Computed values

Compound	Symmetry	Theory	Distance to the next valence band [eV]
hexagonal lanthanum zinc aluminum oxide LaZnAl$_{11}$O$_{19}$	P6$_{3}$mc	r²SCAN	0.00
La2CuAlSe5	Cmc21	r²SCAN	0.18
monoclinic barium aluminum arsenide BaAl$_{2}$As$_{2}$	P2$_{1}$/c	r2SCAN+rVV10	0.16
Na14Mg2S9	P-3	r²SCAN	0.00
Ca4CrN4	Pnma	r²SCAN	0.00
orthorhombic silver tantalum sulfide Ag$_{3}$TaS$_{4}$	Pmn2$_{1}$	r²SCAN	0.38
trigonal thallium thulium cadmium chloride TlTmCdCl$_{6}$	P-31c	r2SCAN+rVV10	0.33
monoclinic potassium neodymium samarium sulfide K$_{3}$NdSm$_{2}$S$_{6}$	C2/m	r2SCAN+rVV10	0.00
orthorhombic cesium potassium selenide Cs$_{3}$KSe$_{4}$	Immm	r2SCAN+rVV10	0.06
rhombohedral sodium magnesium phosphide NaMg$_{4}$P$_{3}$	R-3m	r²SCAN	0.00
L-SbOF	-	r2SCAN+rVV10	0.00
monoclinic Rb$_{2}$BaP$_{2}$O$_{6}$	C2/m	r²SCAN	0.55
monoclinic barium tin telluride Ba$_{5}$SnTe$_{6}$	C2/m	r2SCAN+rVV10	0.05
orthorhombic cesium lithium zirconium sulfide CsLiZrS$_{3}$	Cmcm	r²SCAN	0.00
monoclinic thallium terbium yttrium telluride Tl$_{3}$TbY$_{2}$Te$_{6}$	C2/m	r2SCAN+rVV10	0.92
monoclinic erbium bismuth oxide ErBiO$_{4}$	C2/c	r²SCAN	0.17